Calculated properties

HSE06 gives C on O's site next to Ge on Zr's site in monoclinic ZrO2 (P21/c) (charge -1, spin 1/2, on the O site with 4 Zr at a mean 2.21 Å, about C1 symmetry, nucleus: Zr with 6 O at 2.07 to 2.29 Å and 1 C at 2.50 Å, 2.5 Å from the atom with the most spin) (remark: this charge is never the stable one; the isotropic part is numerically unsure by about 3 MHz; the isotropic part lacks core polarization) an A(⁹¹Zr) principal value (smallest in magnitude) of -6.90 MHz, a zirconium-91 principal hyperfine coupling (intermediate in magnitude) of -7.14 MHz and a ⁹¹Zr hyperfine interaction tensor eigenvalue of greatest magnitude of -13.5 MHz.